Computed values

According to r²SCAN+DMFT at 600 K, paramagnetic, CaNi4O8 in R-3m has an equal-time local moment from DMFT of 1.84 μB and a long-time μ_loc (DMFT) of 1.78 μB.
At the PBEsol+DMFT at 600 K, paramagnetic level, MgN3Ta2 in P63/mcm shows an equal-time local moment from DMFT of 1.54 μB, a long-time μ_loc (DMFT) of 0.00 μB and a gap in the paramagnetic DMFT spectral function of 0.0 eV.